Q: What does r2SCAN shifted to the HSE06 gap give for Ba3RuO6 (P21/c)?
A: The long-wavelength limit of the optical refractive index n_∞ is 2.81, the ε_∞ is 7.89, the 589 nm refractive index is 2.56, the zero-frequency electronic birefringence Δn(0) is 0.699, the birefringence at a wavelength of 589 nm is 1.607 and the direct optical absorption onset E_onset at 1 μm⁻¹ is 1.36 eV.

Q: What does r2SCAN+rVV10 give for alpha-PdCl₂ (#58)?
A: The elastic stiffness constant C44 is 18.9 GPa, the elastic stiffness constant C55 is 2.7 GPa and the elastic stiffness constant C66 is 8.1 GPa.

Q: What does r2SCAN give for YZr2Zn2 (Cmcm)?
A: The cell volume per atom is 21 A^3/atom.

Q: What does r2SCAN give for RbTl2SbO4 (Cm)?
A: The effective mass m_n* for electrons 13° away from the c axis is 0.48 m_0, the electron m* (∥ b) is 0.97 m_0 and the electron effective mass m* along a direction tilted 13° from the reciprocal axis a* is 1.1 m_0.

Task: estimate the r2SCAN result for Hf6CoGa2 (P-62m).
Answer: average Hf Bader charge 0.90 e, average Co Bader charge -2.18 e and average Ga Bader charge -1.62 e

Task: estimate the r2SCAN+rVV10 result for the cadmium beryllium telluride CdBeTe₂ (#31).
Answer: B_0 49 GPa

Q: What does r2SCAN give for intermetallic Sc₂Mg₃Ni₂ (#65)?
A: The ħω_p (intraband, unscreened) is 4.51 eV, the minimum unscreened ħω_p over polarizations is 3.87 eV, the lowest plasmon energy is 12.10 eV, the negative of the ratio of the real to the imaginary part of the permittivity at 633 nm is 0.36, the opaque-surface solar absorptance α_sol is 33 % and the T_vis of a 10 nm film is 22 %.

Q: What does r2SCAN give for CaGa5 (Immm)?
A: The calculated band gap is 0.0 eV.